crystal & space group & system & method & remark & A_iso(¹¹⁵In) [MHz] & axial hyperfine parameter b for indium-115 (with A∥ = a + 2b) [MHz] \\
\hline
zinc-blende InP & F-43m & S on P's site next to a vacancy of In, charge 0, spin 1, about Cs symmetry, nucleus: In with 4 P at 2.54 to 2.56 Å, 2.55 Å from the atom with the most spin, mean of 2 alike & DFT-HSE06 & the ground state is unsure; the isotropic part lacks core polarization & -54.5 & -1.12 \\
bixbyite In2O3 & Ia-3, no. 206 & C-F pair (CO–FO), charge 0, spin 1/2, about C1 symmetry, nucleus: In with 5 O at 2.18 to 2.21 Å and 1 C at 2.33 Å, 2.33 Å from the atom with the most spin & DD-PBE0 on HSE06 geometries & this charge is never the stable one; the isotropic part lacks core polarization & 372 & 38.0 \\
wurtzite GaN & P63mc, no. 186 & Ca-In pair (CaGa–InGa), charge +1, spin 1, about Cs symmetry, nucleus: In with 4 N at 2.08 to 2.12 Å, part of the defect, 4.83 Å from the atom with the most spin & PBEsol on HSE06 geometries & the isotropic part lacks core polarization & -13.8 & 1.22 \\
InGaZnO4 & P2/m, no. 10 & Ga-site Mn (MnGa), Ga and Zn ordered in rows, charge -1, spin 5/2, about Cs symmetry, nucleus: In with 6 O at 2.17 to 2.23 Å, 3.66 Å from the atom with the most spin & PBEsol on HSE06 geometries & the isotropic part lacks core polarization & 16.7 & 0.47 \\
rutile SnO2 & P42/mnm, no. 136 & In-H pair (In(Sn)–H(i)), charge +1, spin 1/2, about C1 symmetry, nucleus: In with 6 O at 2.06 to 2.31 Å, part of the defect, 2.3 Å from the atom with the most spin & DFT-HSE06 & the isotropic part lacks core polarization & -47.1 & -1.77 \\
beta-Ga2O3 & - & Fe-In pair (FeGa–InGa), charge +1, spin 2, on the Ga site with 6 O at a mean 2.00 Å and the Ga site with 6 O at a mean 2.00 Å, about C1 symmetry, nucleus: In with 6 O at 2.06 to 2.21 Å, part of the defect, 3.12 Å from the atom with the most spin & r²SCAN on HSE06 geometries & the ground state is unsure; the isotropic part lacks core polarization & 17.9 & 1.17 \\